First-principles data

With r²SCAN, we obtain for Zn at the fcc Rh Σ5 (210)[001] symmetric tilt GB (one Rh atom replaced by solute per 0.81 nm² of GB, 1.2 Å from the boundary plane) (remark: this method missed its lab check) a segregation energy from a substitutional site in bulk Rh (negative if bound) of -0.25 eV.